Simulation summary

## the reaction Ru(chd)(CO)3* → Ru(chd)(CO)2* + CO* on Ru(10-15) precovered with 5.9 O per nm², 1.69 nm² cell, chd: 1,3-cyclohexadiene
r2SCAN+rVV10//rev-vdW-DF2 results
remark: the same calculation in rev-vdW-DF2 missed its lab check on clean surfaces' barriers; the layer rearranges into a higher form than its reference, and a lower one may exist; the search may have missed a lower arrangement of the layer; it binds differently on the clean surface
transition-state energy relative to that on the clean surface, both referenced to the gas phase: 1.75 eV